Calculated properties

PBEsol on HSE06 geometries predicts that the Lu<sub>Hf</sub> defect in HfO<sub>2</sub> (Pca2<sub>1</sub>) (charge +1, spin 1, about C1 symmetry, nucleus: O with 3 Hf at 2.07 to 2.17 Å, 2.73 Å from the atom with the most spin) (remark: a lower, rearranged state exists; the electron may be partly the host's own) has an isotropic ¹⁷O HFCC of -2.36 MHz, a ¹⁷O anisotropic HFCC A<sub>aniso</sub> (A∥ = A<sub>iso</sub> + 2A_aniso) of -5.67 MHz, a nuclear quadrupole coupling constant of ¹⁷O of 0.77 MHz and a Voronoi spin population of the atom of 0.072 electrons.